Simulation summary

Within DD-r2SCAN, a B substitutional on Ga adjacent to the N self-interstitial in GaN (most stable geometry for each charge state) (remark: not checked against measurements) is found to have a relaxation volume for q = +1, E_F at the VBM of -0.1 Å3, an Ω_rel for q = +1 with E_F at the conduction-band minimum of 5.9 Å3, a ∂E^f/∂ε_biax, (001) plane, tensile ε > 0, q = +1, E_F = VBM of -91 meV/%, a strain derivative of the defect formation energy for uniaxial stress along [100] (tensile strain positive), charge state +1, E_F at the VBM, minimum over defect orientations of -77 meV/% and a strain coefficient of the formation energy (tension positive) for uniaxial loading along [100] with free lateral relaxation, most positive over orientations, charge +1, Fermi level at E_V of 62 meV/%.